DFT results

Formula	Method	Remark	Result
gas-phase reaction Zn(C2H5)Cl → ZnCl + C2H5	rev-vdW-DF2//PBE0-D3(BJ)	not checked against measurements	molar enthalpy of reaction at 298 K 275.9 kJ/mol
the gas-phase reaction cyclo[CH2CH2CH2CH2CH2CH2] → cyclo[CH2CH2CH2CH2CHCH] + H2	PBE0-D3(BJ)	not checked against measurements	molar enthalpy of reaction at 298 K 132.0 kJ/mol; reaction entropy at 298 K and 1 bar 142 J/(mol K)
the gas-phase addition MoO2Br2 + BCl3 → MoO(BCl2O)Br2Cl	ωB97M-V//ωB97X-D3(BJ)	not checked against measurements	enthalpy change from reactants to products at 298 K -36.2 kJ/mol; ΔG_rxn (100 °C, 1 bar) 25.0 kJ/mol; ΔG_rxn (200 °C, 1 bar) 42.5 kJ/mol; ΔG_rxn (300 °C, 1 bar) 59.9 kJ/mol; ΔG_rxn (400 °C, 1 bar) 77.3 kJ/mol
the gas-phase protolysis SiH2Cl2 + CH3CH(CH3)OH → SiH2ClOCH(CH3)2 + HCl	ωB97M-V//ωB97X-D3(BJ)	-	enthalpy change from reactants to products at 298 K -17.8 kJ/mol; ΔG_rxn (100 °C, 1 bar) -8.5 kJ/mol; ΔG_rxn (200 °C, 1 bar) -5.4 kJ/mol; ΔG_rxn (300 °C, 1 bar) -2.3 kJ/mol; ΔG_rxn (400 °C, 1 bar) 0.9 kJ/mol